Calculated properties

clean (0001) facet of α-phase Al$_2$O$_3$, ordered monolayer of the phosphonic acid C2H7O3P (R-PO(OH)2 → RPO3H* + H*, R = ethyl, H* on a surface anion)
functional: BEEF-vdW on rev-vdW-DF2 geometries
remark: not checked against measurements; a small difference, which magnifies errors; at one density or more, protons moved, so the layer isn't quite the equation's product; at one density or more, includes a rearrangement of the surface
energy change per molecule added on taking the packing density from 2.56 to 3.41 per nm² (negative if energy is released): -1.0 eV
energy change per molecule added on taking the packing density from 3.41 to 5.11 per nm² (negative if energy is released): -1.9 eV

clean ruthenium (0001) surface, inhibitor layer of pivalic acid (bound by tBuCOOH → C5H9O2* + ½ H2), 1.57 nm² cell
functional: rev-vdW-DF2//r2SCAN+rVV10
remark: r2SCAN+rVV10 missed its lab check on layers' densities and losses
reaction energy per newly adsorbed molecule as the surface density rises from 3.8 to 4.4 molecules/nm²: 0.35 eV

methylated a-SiO$_2$ slab modeling SiOCH, bearing 2.8 Si-CH$_3$ groups and 1.4 OH groups per nm², inhibitor layer of benzotriazole (bound by benzotriazole + OH* → C6H4N3* + H2O), 1.45 nm² cell
functional: optB88-vdW//r2SCAN+rVV10
remark: r2SCAN+rVV10 missed its lab check on layers' densities and losses; another form might fill its gaps; one patch of a glass that a learned potential made; the full layer is unfavourable at 200 °C and 100 Pa; the slab may have a lower form; this layer may not form
reaction energy per newly adsorbed molecule as the surface density rises from 0 to 0.7 molecules/nm²: 0.18 eV
reaction energy per newly adsorbed molecule as the surface density rises from 0.7 to 1.4 molecules/nm²: 1.43 eV

β-Si$_3$N$_4$(0001) with 6.0 OH/nm² and 6.0 NH/nm², inhibitor layer of trimethoxy(propyl)silane (bound by Si(nPr)(OMe)3 + H* → SiC5H13O2* + CH4O), 1.50 nm² cell
functional: r2SCAN+rVV10
remark: this method missed its lab check on layers' densities and losses; the slab has a lower form; this layer may not form
reaction energy per newly adsorbed molecule as the surface density rises from 0 to 0.7 molecules/nm²: -0.86 eV
reaction energy per newly adsorbed molecule as the surface density rises from 0.7 to 1.3 molecules/nm²: -0.82 eV
reaction energy per newly adsorbed molecule as the surface density rises from 1.3 to 2 molecules/nm²: -0.82 eV
reaction energy per newly adsorbed molecule as the surface density rises from 2 to 2.7 molecules/nm²: 0.13 eV

bare monoclinic HfO$_2$($\bar{1}$11) substrate, ordered monolayer of the thiol C12H26S (R-SH → RS* + H*, R = dodecyl, H* on a surface anion)
functional: optB88-vdW on rev-vdW-DF2 geometries
remark: not checked against measurements; a small difference, which magnifies errors; at one density or more, protons moved, so the layer isn't quite the equation's product
energy change per molecule added on taking the packing density from 2.29 to 4.58 per nm² (negative if energy is released): -2.2 eV

clean tungsten (110) surface, inhibitor layer of HCOOH (bound by HCOOH → CHO2* + ½ H2), 1.48 nm² cell
functional: RPBE//r2SCAN+rVV10
remark: r2SCAN+rVV10 missed its lab check on layers' densities and losses
reaction energy per newly adsorbed molecule as the surface density rises from 0 to 0.7 molecules/nm²: -1.31 eV
reaction energy per newly adsorbed molecule as the surface density rises from 0.7 to 1.3 molecules/nm²: -1.26 eV
reaction energy per newly adsorbed molecule as the surface density rises from 1.3 to 2 molecules/nm²: -0.92 eV
reaction energy per newly adsorbed molecule as the surface density rises from 2 to 2.7 molecules/nm²: -1.52 eV
reaction energy per newly adsorbed molecule as the surface density rises from 2.7 to 4 molecules/nm²: -1.16 eV
reaction energy per newly adsorbed molecule as the surface density rises from 4 to 4.7 molecules/nm²: -1.23 eV

bare Mo(110) substrate, ordered monolayer of the carboxylic acid C12H24O3 (R-COOH → RCOO* + ½ H2, R = 11-hydroxyundecyl)
functional: BEEF-vdW on rev-vdW-DF2 geometries
remark: not checked against measurements; a small difference, which magnifies errors; at one density or more, a carboxylate has bent over, and binds through its carbon too
energy change per molecule added on taking the packing density from 3.58 to 4.09 per nm² (negative if energy is released): -1.3 eV
energy change per molecule added on taking the packing density from 4.09 to 4.77 per nm² (negative if energy is released): -2.2 eV

clean copper (111) surface, inhibitor layer of 1,2-ethanedithiol (bound by ethanedithiol → C2H5S2* + ½ H2), 1.48 nm² cell
functional: r2SCAN+rVV10
remark: this method missed its lab check on layers' densities and losses
reaction energy per newly adsorbed molecule as the surface density rises from 0 to 0.7 molecules/nm²: -1.85 eV
reaction energy per newly adsorbed molecule as the surface density rises from 0.7 to 1.3 molecules/nm²: -1.81 eV
reaction energy per newly adsorbed molecule as the surface density rises from 1.3 to 2 molecules/nm²: -1.79 eV
reaction energy per newly adsorbed molecule as the surface density rises from 2 to 2.7 molecules/nm²: -1.77 eV
reaction energy per newly adsorbed molecule as the surface density rises from 2.7 to 3.4 molecules/nm²: -1.64 eV
reaction energy per newly adsorbed molecule as the surface density rises from 3.4 to 4 molecules/nm²: -1.20 eV